DFT results

1. amorphous Ge39Si10S31.6Se19.4: a learned potential ρ 3.592 g/cm3, number density (ρ_N) 38.23 atoms/nm³, mean number of nearest neighbours per atom 2.96
2. a-Ge26Se40Si34: r2SCAN (remark: a learned potential made the glass) zero-frequency dielectric constant 13.0